{"formula": "amorphous InGaZnO4 with a low mass density of 5.24 g cm⁻³", "case": "O atom (neighbours Zn at 1.91 Å (which has 3 O), In at 2.06 Å (4 O), In at 2.29 Å (6 O); 1.98 Å from the defect) with the most spin in its sphere at an O vacancy holding one H (charge 0; as H on metal; the missing O was bonded to 1 In and 2 Zn; nearest metals Zn at 1.8 Å, In at 1.9 Å, Zn at 2.1 Å, Zn at 2.5 Å and Zn at 3.2 Å)", "xc": "DFT (r2SCAN)", "remark": "not checked against measurements; a learned potential made the glass; this form is never the stable one in HSE06", "isotropic ¹⁷O hyperfine coupling [MHz]": -70.0, "principal ¹⁷O hyperfine value (smallest in size) [MHz]": -46.0, "principal ¹⁷O hyperfine value (middle in size) [MHz]": -46.0, "principal ¹⁷O hyperfine value (largest in size) [MHz]": -118}
{"formula": "V_S defect in a suspended 1T-ZrS2 monolayer", "xc": "r²SCAN+rVV10", "most stable charge with Fermi level in mid gap [e]": 2}
{"formula": "oxygen interstitial in an asymmetric Σ27 CSL boundary of fcc rhodium, misorientation angle 35.4°, boundary planes (1 -4 1)/(-11 -4 5)", "case": "MLIP stability rank 46/146 (rank 1 most stable), solute coverage 1.09 atoms/nm²", "xc": "DFT (r2SCAN)", "shortest O-Rh distance [Å]": 1.98, "Bader charge of the O solute [e]": -0.88, "Voronoi volume of the O solute [Å³]": 10.8}
{"formula": "hydroxylated α-Al2O3(0001) (15.3 bridging OH/nm²)", "case": "O atom (bonded to C and Hf; one of 4 alike) of intact adsorbed Hf(OiPr)4, coverage 0.73 × 10¹⁴ cm⁻²", "xc": "HSE06 ΔSCF on r²SCAN+rVV10 geometries", "remark": "not checked against measurements", "core-level O 1s binding-energy shift (relative to O bonded to C and Hf in gaseous Hf(OiPr)4) [eV]": -0.81}
{"formula": "pristine Ru(0001)", "case": "surface Ru atom (bonded to H and 9 Ru, and to C of the adsorbate; level with the adsorbate-free surface's top heavy atom) beside intact adsorbed MeCHO, coverage 0.99 × 10¹⁴ cm⁻²", "xc": "RPBE ΔSCF on r²SCAN+rVV10 geometries", "remark": "at best metastable, as a reacted form is lower", "core-level Ru 3d5/2 binding energy (from the Fermi level, calibrated to one measured line) [eV]": 279.80, "core-level Ru 3d5/2 binding-energy shift (relative to the substrate's own line) [eV]": -0.19}
{"formula": "GaSb", "sg": "F-43m", "case": "C on Sb's site at the coherent twin boundary on (111), a rotation twin, charge -1", "xc": "DFT (r2SCAN)", "remark": "not checked against measurements", "segregation energy (on the site nearest the fault plane, negative if bound, from the side of the polar fault on which the guest's energy is lower) [eV]": 0.064, "segregation energy (on the lowest site near the fault, negative if bound, from the side of the polar fault on which the guest's energy is lower) [eV]": 0.006}
{"formula": "polar orthorhombic (Pca21) Hf0.5Zr0.5O2 with Ge on 6.25% of the cation sites", "case": "(001) film at +1% biaxial strain, one quasi-random Hf15Zr15Ge2O64 cell, lowest unconstrained path found for polarization reversal in 32 formula units", "xc": "DFT (LDA)", "remark": "not checked against measurements; the path passes a structure below both polar states", "switching barrier [meV per formula unit]": 14.3}
{"formula": "pristine Mo(110)", "case": "O atom (bonded to N, and to Mo of the surface) of intact adsorbed N2O, coverage 0.89 × 10¹⁴ cm⁻²", "xc": "r²SCAN ΔSCF on r²SCAN+rVV10 geometries", "remark": "at best metastable, as a reacted form is lower", "core-level O 1s binding energy (from the Fermi level, calibrated to one measured line) [eV]": 530.65}
{"formula": "a-In–Ga–Zn–O with cation ratio In:Ga:Zn = 1:1:4", "case": "Ga atom (bonded to 4 O; 2.38 Å from the defect) at an O vacancy (charge +2; the missing O was bonded to 2 In, 1 Ga and 1 Zn; nearest metals In at 1.9 Å, Zn at 2.0 Å, Ga at 2.4 Å, In at 2.6 Å and Zn at 3.2 Å)", "xc": "HSE06 on r²SCAN geometries", "remark": "such values missed their lab check; a learned potential made the glass", "quadrupole coupling C_Q of ⁷¹Ga [MHz]": 32.9}
{"formula": "gaseous MoO2(Me-amd)2⁺", "case": "doublet, cation of: bis(N,N'-dimethylacetamidinato)dioxomolybdenum", "xc": "ωB97X-D3(BJ)", "Hirshfeld charge on the Mo atom [e]": 0.92, "Hirshfeld charge on each O atom [e]": -0.32, "least positive Hirshfeld charge on one N,N'-dimethylacetamidinato ligand [e]": 0.13, "most positive Hirshfeld charge on one N,N'-dimethylacetamidinato ligand [e]": 0.58, "Hirshfeld spin population on the Mo atom": 0.00, "lowest Hirshfeld spin population on one O atom": 0.00}
{"formula": "the gas-phase dissociative electron attachment e⁻ + MgH(NHMe) → Mg(NHMe)⁻ + H", "xc": "PBE0-D3(BJ)//ωB97X-D3(BJ)", "remark": "not checked against measurements", "thermochemical threshold energy at 0 K [eV]": 1.75}
{"formula": "Ga-substituted wurtzite AlN (83.3% cation-site substitution)", "case": "unstressed, disorder represented by a single Ga40Al8N48 quasirandom cell", "xc": "DFT (LDA)", "lattice constant a [Å]": 3.141, "lattice constant c [Å]": 5.113}
{"formula": "3C-silicon carbide", "case": "copper-on-carbon substitution (CuC), optimal growth conditions for doping, Cu at -0.1 eV and C at -0.59 eV on a chemical-potential scale where the pure elements are 0", "xc": "r²SCAN with HSE06 band edges", "remark": "not checked against measurements", "formation energy with Fermi level at valence band top (charge +2) [eV]": 2.78, "formation energy with Fermi level at valence band top (charge -1) [eV]": 8.64, "formation energy with Fermi level in mid gap [eV]": 5.01}
{"formula": "amorphous In-Zn oxide (In:Zn = 1:2)", "case": "O atom (bonded to 2 In and 1 Zn; 3.41 Å from the defect) at interstitial H (charge -1; as H on metal; nearest metals Zn at 1.6 Å, In at 2.3 Å, In at 2.5 Å, Zn at 2.8 Å and In at 3.1 Å)", "xc": "HSE06 on r²SCAN geometries", "remark": "such values missed their lab check; a learned potential made the glass; the structure isn't a minimum in HSE06; usually not the lowest form at this charge; includes a lasting rearrangement of the glass", "quadrupole coupling C_Q of ¹⁷O [MHz]": 4.81}
{"formula": "the gas-phase reaction AuMe3(PMe3) + H2O → AuMe2(OH)(PMe3) + CH4", "xc": "CCSD(T)//PBE0-D3(BJ)", "remark": "not checked against measurements; the barrier from the reactants' complex may be much higher", "activation enthalpy at 298 K (one step, from separated reactants) [kJ/mol]": 139.5}
{"formula": "Ga dangling bond (backed by three N) with added H near the interface of SiO2 on GaN(1-100)", "case": "distance from interface 1 into the GaN: 0.6 Å", "xc": "hybrid DFT (HSE06)", "remark": "one site in one model; shallow levels aren't counted; a lower structure may be missing; the passivant doesn't stay bonded at the defect; the defect moves or rebonds away from this site", "stable charge with the Fermi level at the VBM of GaN [e]": 2, "stable charge with the Fermi level at the CBM of GaN [e]": 0.00}
{"formula": "gaseous HfCl3(OiPr)", "case": "name: trichloro(isopropoxo)hafnium", "xc": "r²SCAN-D4//ωB97X-D3(BJ)", "remark": "not checked against measurements", "vertical ionization energy [eV]": 10.15, "adiabatic ionization energy [eV]": 9.81, "adiabatic electron affinity [eV]": 0.60, "anion vertical detachment energy [eV]": 2.06}
{"formula": "Ti(cyclo[CCHCHCHCH])(N(CH3)2)3 adsorbed on N/Ti-terminated TiN(100)", "xc": "rev-vdW-DF2", "remark": "this method missed its lab check", "formation energy (against Ti(s), CH4(g), NH3(g) and H2(g)) [eV]": 7.51}
{"formula": "TiO2 glass", "case": "reaction Ti-O + H2O → Ti-OH + H-O of one molecule with one Ti-O bond, one bond chosen as representative, 1.77 Å long, coordination 6 O at the attacked Ti and 2 Ti at the leaving O, angle at that O 155°", "xc": "PBE0-D3(BJ) on r²SCAN+rVV10 geometries", "remark": "a learned potential made the glass; the attacked bond doesn't fully break", "theoretical gap of the cell at Γ (at the transition state) [eV]": 4.88, "theoretical gap of the cell at Γ (in the product) [eV]": 4.95}
{"formula": "second transition state in the aqueous cleavage of the Si-N bond of Si(NH2)-NH at a corner of the cage Si4(NH)6, whose other corners bear H (a cluster model of silicon nitride) by OH⁻", "case": "3 further explicit waters, etchant at 1 mol/L, associative path; at this point: Si-N breaks and H transfer", "xc": "ωB97M-V/SMD//B3LYP-D4", "Si-N Wiberg bond order (bond to the leaving group)": 0.45, "intrinsic atomic orbital charge on the central Si [e]": 1.67, "intrinsic atomic orbital charge on the leaving N [e]": -1.07}
{"formula": "hafnium oxide", "sg": "Pca2_1", "case": "titanium-on-hafnium substitution (TiHf), total magnetic moment 1 μB for q = -1 and 2 μB for q = -2", "xc": "DFT (r2SCAN)", "remark": "such values missed their lab check", "emission width at 0 K (hole capture at charge -2) [eV]": 0.53}
{"formula": "densified vitreous SiO2", "case": "one H2 molecule, bottleneck of one cell, ring = 10 Si + 10 O, d(bottleneck center–nearest atom) = 2.13 Å in the unperturbed host, guest–host d_min = 2.19 Å for H···O", "xc": "transition-state theory on r²SCAN+rVV10", "remark": "not checked against measurements; the glass is a bond-switching model; uncertain by an order of magnitude or more; a real film may be far more permeable", "log10 of the permeability in mol/(m s Pa) (that cell's, dilute gas, 25 °C)": -22.5, "log10 of the permeability in mol/(m s Pa) (that cell's, dilute gas, 200 °C)": -19.0, "log10 of the permeability in mol/(m s Pa) (that cell's, dilute gas, 400 °C)": -17.2, "log10 of the permeability in mol/(m s Pa) (that cell's, dilute gas, 900 °C)": -15.2}
{"formula": "reaction Ti(O)H(g) + e⁻ → TiO(g) + H⁻(g)", "xc": "ωB97M-V//ωB97X-D3(BJ)", "remark": "not checked against measurements", "thermochemical threshold energy at 0 K [eV]": 1.90}
{"formula": "Ti", "sg": "P63/mmc", "case": "Li on Ti's site at the I2 stacking fault on (0001)", "xc": "DFT (r2SCAN)", "remark": "this method probably overstates the magnetism", "distance from Li to its nearest atom (on the site nearest the fault plane) [Å]": 2.931, "distance from Li to its nearest atom (far from the fault) [Å]": 2.876, "relaxation volume (far from the fault) [Å³]": -1.7}
{"formula": "Al_Hf–V_O pair at the 180° (010) DW in polar o-phase HfO2 (Pca2_1)", "case": "no sign change of the tetragonal X2⁻ mode, polar layers in register, net charge +1, defect at fractional positions (0, 0, 0) and (0.25, -0.25, 0.25) of the nonpolar parent, O site with CN = 3, wall area 53 Å² per defect, wall migration by the shift-inside path (O stays in its cation tetrahedron)", "xc": "PBEsol on r²SCAN+rVV10 geometries", "remark": "not checked against measurements; the defect partly reverses its neighbours; the wall slides freely from some places; only estimated from the clean wall's barrier; uncorrected for its images' field, which can attract the wall", "highest overall climb for the wall to pass the defect (easier direction) [eV]": 0.581, "highest overall climb for the wall to pass the defect (harder direction) [eV]": 1.259}
{"formula": "the reaction Al(CH3CH(CH2)CH3)(acac)* → Al(acac)* + CH3CH(CH2)CH3* on Al/Co-terminated CoAl(110)", "case": "acac: acetylacetonate", "xc": "RPBE//rev-vdW-DF2", "remark": "this method puts whole depositions too far uphill; the program warned about an electronic state", "reaction energy (each species adsorbed separately) [eV]": -0.58}
{"formula": "Ge-Si bond breaking by H2O in the water-solvated Ge(OH)2F-SiH3 cluster model of SiGe", "case": "pure water, 3 explicit water molecules added, via the associative pathway", "xc": "ωB97M-V/SMD//B3LYP-D4", "remark": "this method missed its lab check", "Gibbs energy of the reactant complex relative to the separated reactants (25 °C) [kJ/mol]": 16.0, "Gibbs energy of the first transition state relative to the separated reactants (Ge-O forms and 2 H transfers, 25 °C) [kJ/mol]": 57.6, "Gibbs energy of the first intermediate relative to the separated reactants (adduct, 25 °C) [kJ/mol]": 55.0, "Gibbs energy of the second intermediate relative to the separated reactants (with the bond broken and a new group on the center, 25 °C) [kJ/mol]": 179.0, "Gibbs energy of the third transition state relative to the separated reactants (2 H transfers, 25 °C) [kJ/mol]": 187.0, "Gibbs energy of the product complex relative to the separated reactants (25 °C) [kJ/mol]": 6.8}
{"formula": "bare C54-phase TiSi2(001)", "case": "reaction [C5H4N]* + Ru(tmm)(CO)3 → [C5H4N]Ru(tmm)(CO)2* + CO (Ru(tmm)(CO)3 = tricarbonyl(trimethylenemethane)ruthenium) at a full inhibitor layer of pyridine (bound by pyridine → C5H4N* + H*; 3.8 per nm²), 1.57 nm² supercell, gas pressure 10 Pa", "xc": "transition-state theory on optB88-vdW//r²SCAN+rVV10", "remark": "not checked against measurements; from a constrained structure, not a true saddle; the final products' energy is unknown; the slab has a lower form; with estimated vibrations", "log10 of the net rate per site in s⁻¹, ignoring competing reactions (150 °C)": -43.6, "log10 of the net rate per site in s⁻¹, ignoring competing reactions (250 °C)": -35.7, "log10 of the net rate per site in s⁻¹, ignoring competing reactions (350 °C)": -30.3}
{"formula": "loss of one H atom from adsorbed SiHBr to the surface, forming SiBr* and H*, on Si-terminated TaSi2(10-12)", "xc": "harmonic transition-state theory on r²SCAN+rVV10//rev-vdW-DF2", "remark": "the same calculation in rev-vdW-DF2 missed its lab check on barriers", "log10 of the backward rate constant in s⁻¹ (300 °C, per site at unit coverages)": 10.1}
{"formula": "dissociation of adsorbed SiF3I into adsorbed SiF2I and adsorbed F on the Ru/Si-terminated (110) surface of CsCl-type RuSi", "xc": "rev-vdW-DF2", "remark": "not checked against measurements", "reaction energy (each species adsorbed separately) [eV]": -0.78}
{"formula": "isolated neutral Ne–Ni atom pair", "case": "lowest-energy electronic state found", "xc": "scalar-relativistic r²SCAN", "highest occupied orbital energy (1 Å apart) [eV]": -4.83, "highest occupied orbital energy (1.1 Å apart) [eV]": -4.58, "highest occupied orbital energy (1.2 Å apart) [eV]": -4.37, "highest occupied orbital energy (1.3 Å apart) [eV]": -3.99, "highest occupied orbital energy (1.4 Å apart) [eV]": -3.62, "highest occupied orbital energy (1.5 Å apart) [eV]": -3.43}
{"formula": "gas-phase reaction Al(Me-amd)Cl2 → Al(CH3)Cl2 + CH3NCNCH3", "case": "Me-amd: N,N'-dimethylacetamidinate", "xc": "r²SCAN+rVV10//PBE0-D3(BJ)", "remark": "the same calculation in ωB97M-V missed its lab check on main-group barriers; the saddle lies below the separated products; a bond opens before this saddle, over an unknown barrier", "activation enthalpy at 298 K (one step) [kJ/mol]": 235.3}